Calculated properties

Within DFT (PBEsol), a Ti-for-In substitution in InGa2N3 (space group P6_3mc) (1 out of 6) is found to have a ΔE_sub of -2.81 eV. Within DFT (PBEsol), an In-for-Sn substitution in SnGe6C (space group P3m1) (1 out of 4) is found to have a ΔE_sub of -0.07 eV. A neutral Ta-on-Nb antisite in Ta3NbC4 (space group P-6m2) (32-atom cell, from the pure elements) was studied in DFT (PBE), where its ΔEf equals -0.01 eV. Within CHGNet 0.3.0 (machine-learned potential), the (11-20) facet of cobalt aluminide (CoAl) (space group R-3m) (4.1 Å thick film) is found to have a surface formation energy of 1.75 J/m^2. CrGe2Se2S (space group Immm) was studied in DFT (PBEsol), where its electronic density of states near the Fermi level (within about 0.4 eV) equals 0.286 states/eV per atom, its spin polarisation in the vicinity of the Fermi level equals 93.79 % and its maximum atom-resolved spin moment equals 3.559 μ_B. the (110) TiMg surface (space group Pm-3m) (14.1 Å thick film) was studied in DFT (PBEsol), where its calculated VBM–CBM gap equals 0.00 eV. Within HSE06@PBE, the (001) wolframite-type magnesium tungstate surface (space group P2/c) (4.9 Å thick film) is found to have a CBM depth below vacuum of 2.63 eV. Within DFT (PBEsol), the (010) ordered NiGe0.5Si0.5 surface (space group Pmc2_1) (11.5 Å thick film) (remark: doubtful: it includes the strain energy of another functional's geometry) is found to have a surface formation energy of 2.22 J/m^2.